Calculated properties

Compound; Case; Theory; Remark; Equilibrium trap charge state with EF at Ev of a-HfO₂ [e]; Thermodynamically stable charge state for EF at the a-HfO₂ CBM [e]
interstitial hydrogen near the interface between amorphous HfO₂ and the underlying amorphous SiO₂; host a-SiO₂, depth from interface 2: 2.5 Å, bonded neighbors: 1 O at q = +1, 1 Si at q = -1; HISS; "one site in one model; shallow levels aren't counted; includes a wider rearrangement of the stack"; 1; -1